Computed values

low-density a-InGaZnO4 model with ρ = 4.75 g·cm⁻³, O atom (bonded to 2 In and 1 Ga; 2.86 Å from the defect) at an O vacancy holding one H (charge -1; as H on metal; the missing O was bonded to 2 In and 1 Ga; nearest metals Ga at 1.9 Å, In at 2.0 Å, In at 3.1 Å, Zn at 3.1 Å and In at 3.8 Å) / r2SCAN (remark: such values missed their lab check; a learned potential made the glass; it may ionize in a larger cell; metals trap two of the electrons, and in HSE06 such forms are almost never as stable as charge +1) / ¹⁷O quadrupole coupling constant (C_Q) 5.28 MHz / quadrupolar asymmetry parameter ηQ 0.33
F-terminated wurtzite ZnO(10-10) with 11.9 F/nm², reaction Zn(acac)* + F* + Sn(acac)2(g) → Zn(acac)2* + SnF(acac)(g) at a top Zn atom (originally bonded to 4 F and 1 O), 1.34 nm² cell / RPBE//r²SCAN+rVV10 (remark: not checked against measurements; crowded by its periodic images; the surface is metastable, as it has a lower form) / energy change on ligand uptake 0.63 eV